DFT results

| Crystal | Symmetry | System | Method | Remark | Result |
|---|---|---|---|---|---|
| BaLaS2F | P4/nmm | - | PBEsol | - | calculated band gap 0.34 eV |
| U2PN2 | I4/mmm | - | PBEsol | - | volume 15.0 Å³ per atom |
| Bi6O8S | R-3 | - | r2SCAN | - | volume 18.4 Å³ per atom |
| YTaN2O | P21/c | - | MACE-MPA-0 (machine-learned potential) | without LO-TO splitting | highest zone-center phonon frequency 842 cm⁻¹ |
| ordered Sn0.2Ge0.8Se | C2/m | -1% uniaxial deformation along [100] | GAM | - | calculated band gap 0.29 eV |
| FeAg8 | I4/mmm | - | PBEsol | - | density of states within about 0.2 eV of the Fermi level 0.710 states/eV per atom; spin polarisation near the Fermi level -64.77 %; largest spin moment on one atom 2.971 μB |
| Ti3VO8 | Immm | +0.75% biaxial strain in the (100) plane | HSE06 | - | net magnetic moment 0.08 μB per atom |
| Ti2NbAl9 | C2/m | +2% biaxial strain in the (001) plane | PBEsol | - | calculated band gap 0.00 eV |